hexagonal Zn₅Tm [P6/mmm, hexagonal] was studied in r2SCAN, where its orientationally averaged coefficient of linear thermal expansion αL at 300 K from fully quasiharmonic r²SCAN calculations equals 18.8 ppm/°C, its fraction of the positive contribution to thermal expansion canceled by modes with negative Grüneisen parameters at 300 K (r2SCAN) equals 0.0 % and its Young's modulus × (r2SCAN average linear CTE at 300 K)² equals 42.9 J/(m³ K²).
cubic CaHF [F4̄3m, cubic] was studied in r2SCAN, fully quasi-harmonic, where its orientationally averaged coefficient of linear thermal expansion αL at 300 K from fully quasiharmonic r²SCAN calculations equals 20.6 ppm/°C.
GeSi2O6 [P21/c] was studied in r2SCAN, where its orientationally averaged coefficient of linear thermal expansion αL at 300 K from fully quasiharmonic r²SCAN calculations equals 10.5 ppm/°C and its fraction of the positive contribution to thermal expansion canceled by modes with negative Grüneisen parameters at 300 K (r2SCAN) equals 1 %.
orthorhombic Zr₂BN [Cmcm, orthorhombic] was studied in r2SCAN+rVV10, fully quasi-harmonic, where its orientationally averaged coefficient of linear thermal expansion αL at 300 K from fully quasiharmonic r²SCAN calculations equals 5.7 ppm/°C.
Within r2SCAN, trigonal Ga₃Ni₂Li [P3̄m1, trigonal] is found to have an orientationally averaged coefficient of linear thermal expansion αL at 300 K from fully quasiharmonic r²SCAN calculations of 21.8 ppm/°C and a degree of cancellation of the positive CTE contribution by negative thermal expansion (NTE) modes at T = 300 K, calculated with r2SCAN of 0.0 %.
Within r2SCAN, orthorhombic NiTaSi [Pnma, orthorhombic] is found to have an orientationally averaged coefficient of linear thermal expansion αL at 300 K from fully quasiharmonic r²SCAN calculations of 7.5 ppm/°C, a lowest linear thermal expansion coefficient in any direction at 300 K (r2SCAN) of 6.1 ppm/°C and a highest linear thermal expansivity over all directions at 300 K from r2SCAN of 9.2 ppm/°C.
hexagonal MoP was studied in r2SCAN, where its orientationally averaged coefficient of linear thermal expansion αL at 300 K from fully quasiharmonic r²SCAN calculations equals 5.7 ppm/°C and its degree of cancellation of the positive CTE contribution by negative thermal expansion (NTE) modes at T = 300 K, calculated with r2SCAN equals 0.0 %.
CaCu2S2 [P-3m1] was studied in r2SCAN, where its orientationally averaged coefficient of linear thermal expansion αL at 300 K from fully quasiharmonic r²SCAN calculations equals 23.7 ppm/°C and its degree of cancellation of the positive CTE contribution by negative thermal expansion (NTE) modes at T = 300 K, calculated with r2SCAN equals 0.0 %.
orthorhombic MgTb₂BaO₅ [Pnma, orthorhombic] was studied in r2SCAN, where its orientationally averaged coefficient of linear thermal expansion αL at 300 K from fully quasiharmonic r²SCAN calculations equals 10.7 ppm/°C and its fraction of the positive contribution to thermal expansion canceled by modes with negative Grüneisen parameters at 300 K (r2SCAN) equals 0.0 %.
Within r2SCAN, orthorhombic ReScB₂ [Pnma, orthorhombic] is found to have an orientationally averaged coefficient of linear thermal expansion αL at 300 K from fully quasiharmonic r²SCAN calculations of 5.7 ppm/°C and a fraction of the positive contribution to thermal expansion canceled by modes with negative Grüneisen parameters at 300 K (r2SCAN) of 0.0 %.
Within r2SCAN, tetragonal Au₂Rb₄O [I4/mmm, tetragonal] is found to have an orientationally averaged coefficient of linear thermal expansion αL at 300 K from fully quasiharmonic r²SCAN calculations of 40.4 ppm/°C and an adiabatic compression heating coefficient at 300 K calculated with the r²SCAN functional of 26.5 K/GPa.
zinc blende MgSe was studied in r2SCAN+rVV10, fully quasi-harmonic, where its orientationally averaged coefficient of linear thermal expansion αL at 300 K from fully quasiharmonic r²SCAN calculations equals 5.6 ppm/°C.